Computed values

compound  symmetry  system  theory  remark  result
Ga<sub>3</sub>Ru<sub>2</sub>La  No. 191  neutral ruthenium vacancy, supercell of 36 atoms  TM  -  density of states within about 0.4 eV of the Fermi energy 0.809 states/eV per atom
Zn<sub>4</sub>Cu<sub>4</sub>Hf  No. 139  indium replacing zinc, 1 out of 12  HSE06  -  density of states within about 0.4 eV of the Fermi energy 0.267 states/eV per atom
Y6Si2AsTe3  P-1  neutral Y vacancy (next to 3 Si and 3 Te), 36-atom cell  MS0  -  density of states within about 0.4 eV of the Fermi energy 0.227 states/eV per atom
ZrRh6Ge4  P-6m2  -  HSE12s  -  density of states within about 0.4 eV of the Fermi energy 0.327 states/eV per atom
AgNiMg<sub>2</sub>  No. 123  gold replacing silver, 1 out of 8  HSE06  -  density of states within about 0.4 eV of the Fermi energy 0.327 states/eV per atom
Nb<sub>3</sub>Te<sub>4</sub>  No. 176  -  HSEsol  -  density of states within about 0.4 eV of the Fermi energy 0.289 states/eV per atom
ordered Hf<sub>0.5</sub>Ti<sub>0.5</sub>Zn  No. 225  -  optB86b-vdW  -  density of states within about 0.4 eV of the Fermi energy 0.632 states/eV per atom
A15 IrV<sub>3</sub>  -  -  N12  -  density of states within about 0.4 eV of the Fermi energy 0.899 states/eV per atom
Al<sub>2</sub>NiRu<sub>2</sub>Ti  No. 99  gallium replacing aluminum (next to 5 Al, 4 Ni, 4 Ru and 1 Ti), 1 out of 8  r²SCAN  -  density of states within about 0.4 eV of the Fermi energy 0.381 states/eV per atom
FeWNb<sub>14</sub>  No. 123  neutral antisite iron on the niobium sublattice (site 2 of 5), supercell of 32 atoms  r2SCAN-L  -  density of states within about 0.4 eV of the Fermi energy 1.075 states/eV per atom
Rh<sub>6</sub>PtRu<sub>17</sub>  No. 5  -  TM  -  density of states within about 0.4 eV of the Fermi energy 0.966 states/eV per atom
Al<sub>3</sub>Rh<sub>2</sub>Ru  No. 123  zinc replacing aluminum (8-fold site), 1 out of 12  AM05  -  density of states within about 0.4 eV of the Fermi energy 0.360 states/eV per atom
Zr8C3N5  Cm  neutral Zr vacancy (site 3 of 8), 48-atom cell  LDA  -  density of states within about 0.4 eV of the Fermi energy 0.224 states/eV per atom
Bi<sub>4</sub>GaCa<sub>2</sub>  No. 139  neutral gallium vacancy, supercell of 28 atoms  r²SCAN  doubtful  density of states within about 0.4 eV of the Fermi energy 0.428 states/eV per atom
ZrTa2  P63/mmc  Ti substituting for Ta (6-fold site), 1 in 24  PBEsol  -  density of states within about 0.4 eV of the Fermi energy 1.372 states/eV per atom
TiRh3  Pm-3m  Mo substituting for Rh, 1 in 24  HSE06  -  density of states within about 0.4 eV of the Fermi energy 0.525 states/eV per atom
Ga<sub>9</sub>Zr<sub>2</sub>Y  No. 123  neutral zirconium vacancy, supercell of 24 atoms  r²SCAN  doubtful  density of states within about 0.4 eV of the Fermi energy 0.351 states/eV per atom
Ni3Ti-type Pt<sub>3</sub>Ti  -  bismuth replacing platinum (site 1 of 2), 1 out of 24  PBEsol  -  density of states within about 0.4 eV of the Fermi energy 0.636 states/eV per atom
InAu<sub>2</sub>Mg<sub>4</sub>  No. 166  neutral magnesium interstitial, supercell of 28 atoms  PBEsol  -  density of states within about 0.4 eV of the Fermi energy 0.314 states/eV per atom
MnPd12Sb3  P4/mmm  neutral Pd vacancy (site 4 of 5), 32-atom cell  PBEsol  -  density of states within about 0.4 eV of the Fermi energy 0.458 states/eV per atom; spin polarization near E<sub>F</sub> -1.86 %; net magnetic moment of the simulation cell (spin only) 9.631 Bohr magnetons; maximum local spin moment 4.093 Bohr magnetons
PbMo<sub>3</sub>Nb<sub>3</sub>Si  No. 146  -  vdW-DF3-opt1  -  density of states within about 0.4 eV of the Fermi energy 0.501 states/eV per atom
hexagonal Sb<sub>2</sub>Te  -  silver replacing antimony (site 3 of 3), Ag doping level: 16.7%  rVV10  -  density of states within about 0.4 eV of the Fermi energy 0.534 states/eV per atom
Cu<sub>3</sub>LaBa<sub>2</sub>O<sub>7</sub>  No. 99  carbon replacing oxygen (site 3 of 4), 1 out of 28  r²SCAN  -  density of states within about 0.4 eV of the Fermi energy 0.390 states/eV per atom
Sr<sub>2</sub>Si<sub>2</sub>S<sub>3</sub>O<sub>3</sub>  No. 69  -  r2SCAN+D3(BJ)  -  density of states within about 0.4 eV of the Fermi energy 0.163 states/eV per atom